| formula | symmetry | method | remark | result | lab value |
|---|---|---|---|---|---|
| Tm7Ta8VC16 | P-1 | DFT-r2SCAN | 4f moments left out | maximum local magnetic moment 0.70 μ_B; saturation magnetic polarisation Js 0.00 T; abs(P(EF)) 0.00 %; FM stabilisation energy against the most favourable competing order -9 meV per magnetic atom | - |
| MnH2P2O7 | C2/c | r2SCAN+U | - | maximum local magnetic moment 4.21 μ_B; saturation magnetic polarisation Js 0.00 T; FM stabilisation energy against the most favourable competing order -1 meV per magnetic atom | - |
| La6P5 (lanthanum phosphide) | C2/m | r2SCAN+rVV10 | the magnetic order is undecided | maximum local magnetic moment 0.03 μ_B; saturation magnetic polarisation Js 0.04 T; abs(P(EF)) 8 % | - |
| shandite-type Sn2Rh3S2 | - | r2SCAN+rVV10 | the magnetic order is undecided | maximum local magnetic moment 0.14 μ_B; saturation magnetic polarisation Js 0.05 T; abs(P(EF)) 5 %; FM stabilisation energy against the most favourable competing order 3 meV per magnetic atom | - |
| Gd3SbO7 | Cmcm | DFT-r2SCAN | the magnetic order is undecided | maximum local magnetic moment 6.88 μ_B; saturation magnetic polarisation Js 0.00 T; FM stabilisation energy against the most favourable competing order -3 meV per magnetic atom | - |
| Ag8Bi7OsF32 (silver bismuth osmium fluoride) | C2/m | r2SCAN0 | - | maximum local magnetic moment 0.58 μ_B; saturation magnetic polarisation Js 0.02 T | - |
| V2AlN (vanadium aluminum nitride) | P63/mmc | DFT-r2SCAN | - | maximum local magnetic moment 0.72 μ_B; saturation magnetic polarisation Js 0.00 T; abs(P(EF)) 0.00 %; FM stabilisation energy against the most favourable competing order -14 meV per magnetic atom | - |
| intermetallic CrCoGa2 | Fm-3m | DFT-r2SCAN | - | maximum local magnetic moment 3.09 μ_B; saturation magnetic polarisation Js 0.72 T; abs(P(EF)) 37 %; FM stabilisation energy against the most favourable competing order 141 meV per magnetic atom | - |
| intermetallic CoIr4 | R-3m | DFT-r2SCAN | - | maximum local magnetic moment 1.99 μ_B; saturation magnetic polarisation Js 0.37 T; abs(P(EF)) 18 %; FM stabilisation energy against the most favourable competing order 9 meV per magnetic atom | - |
| intermetallic CaScBi | I4/mmm | DFT-PBEsol | - | maximum local magnetic moment 0.42 μ_B; saturation magnetic polarisation Js 0.09 T; abs(P(EF)) 46 %; FM stabilisation energy against the most favourable competing order 4 meV per magnetic atom | - |
| Fe2SiO4 | R3m | DFT-r2SCAN | - | maximum local magnetic moment 3.54 μ_B; saturation magnetic polarisation Js 1.36 T; FM stabilisation energy against the most favourable competing order 6 meV per magnetic atom | Fe2SiO4 (fayalite, Pnma): ordered moment = 3.88 μB (for Fe, 10 K, M1 site, canted, neutron diffraction) |
| intermetallic La5Cu6 | Cmmm | DFT-r2SCAN | - | maximum local magnetic moment 0.10 μ_B; saturation magnetic polarisation Js 0.05 T; abs(P(EF)) 0.00 %; FM stabilisation energy against the most favourable competing order 12 meV per magnetic atom | - |